Formula	Space group	System	Method	Result
Li3NbO4	I4/mmm	-0.75% (110) biaxial strain	DFT-PBEsol	E(ε) − E(0) 0.732 meV atom⁻¹; average in-plane normal stress (+ tensile, − compressive) -1.786 GPa
Cu2GeS2Se	Imm2	-0.5% (001) biaxial strain	r2SCAN+D3(BJ)-ATM	E(ε) − E(0) 0.284 meV atom⁻¹; average in-plane normal stress (+ tensile, − compressive) -0.482 GPa
tetragonal BaO2	I4/mmm	strained +2.4% in shear between [001] and [110]	DFT-PBEsol	E(ε) − E(0) 0.895 meV atom⁻¹; τ 0.746 GPa
ordered Mg0.5Cd0.5S0.5Te0.5	Pmm2	-1.5% (001) biaxial strain	DFT-r2SCAN	E(ε) − E(0) 1.987 meV atom⁻¹; average in-plane normal stress (+ tensile, − compressive) -0.699 GPa
TiRuAl2	F-43m	+2.4% biaxial strain in the (001) plane, other dimensions held	PET-MAD-S 1.6 (machine-learned potential)	E(ε) − E(0) 17.14 meV atom⁻¹; average in-plane normal stress (+ tensile, − compressive) 7.724 GPa
NaMnCl3	R-3	-3% (11-20) biaxial strain	SevenNet-l3i5 (machine-learned potential)	E(ε) − E(0) 6.278 meV atom⁻¹; average in-plane normal stress (+ tensile, − compressive) -1.445 GPa
Zn3S2Te	I-4m2	uniaxially strained by -0.5% along [001]	DFT-PBEsol	E(ε) − E(0) 0.097 meV atom⁻¹; longitudinal stress in uniaxial tension (+) or compression (−) -0.240 GPa
SrBeSbH	P3m1	+3% uniaxial strain along [0001]	DFT-r2SCAN	E(ε) − E(0) 3.994 meV atom⁻¹; longitudinal stress in uniaxial tension (+) or compression (−) 2.227 GPa
Be6S5O	P31m	+1.6% equibiaxial strain in (0001), other strain components zero	PET-MAD-S 1.6 (machine-learned potential)	E(ε) − E(0) 5.692 meV atom⁻¹; average in-plane normal stress (+ tensile, − compressive) 4.220 GPa
ordered MgSe0.5Te0.5	R-3m	-2.4% equibiaxial strain in (0001), other strain components zero	WC	E(ε) − E(0) 11.41 meV atom⁻¹; average in-plane normal stress (+ tensile, − compressive) -3.443 GPa
KGaSnS4	I-4	+0.75% biaxial strain in the (001) plane	PET-MAD-S 1.6 (machine-learned potential)	E(ε) − E(0) 0.427 meV atom⁻¹; average in-plane normal stress (+ tensile, − compressive) 0.321 GPa
NaLiSrSiO4	I-4	-2% (001) biaxial strain	DFT-PBEsol	E(ε) − E(0) 4.216 meV atom⁻¹; average in-plane normal stress (+ tensile, − compressive) -2.800 GPa